Zr5Sn3Si (zirconium tin silicide) (space group P6_3/mcm, No. 193) by PBEsol, quasi-harmonic to first order -> direction-averaged linear CTE at room temperature from PBEsol 8.4 ×10⁻⁶ K⁻¹, average α_L (PBEsol, 300–1000 K) 8.9 ×10⁻⁶ K⁻¹, PBEsol Grüneisen parameter γ at room temperature 1.58, (∂P/∂T)_V at room temperature from PBEsol 3.01 MPa/K
K2TlAsOS2 (space group Cm) by DFT-r2SCAN -> ρ_calc 3.80 g/cc, ΔE vs. competing phases 75 meV per atom, cohesive energy 3.26 eV per atom
PbBr6 (lead bromide) (space group C2/m, No. 12) by DFT-r2SCAN -> atomic volume 35.4 Å³/atom
NaNO3 (space group Cc, No. 9) by DFT-r2SCAN -> high-frequency dielectric constant 2.13, frequency of the softest optical mode at the Brillouin-zone center 70 cm^-1, maximum phonon frequency ω_max at Γ (with NAC) 1492 cm^-1, average frequency of the IR-active modes 118 cm^-1
LiCuSb (lithium copper antimonide) (space group R-3m, No. 166) by r2SCAN, from the optical spectrum -> free-carrier plasma energy 5.26 eV
K-Zn-Ga compound K3ZnGa8 (space group I-4m2, No. 119) by DFT-PBEsol -> net magnetization 0.00 μB per atom
Li-La compound Li3La (space group Cmcm, No. 63) by DFT-r2SCAN -> net magnetization 0.00 μB per atom
CsSnBr3 (space group R-3c) by r2SCAN+rVV10 -> atomic volume 38.2 Å³/atom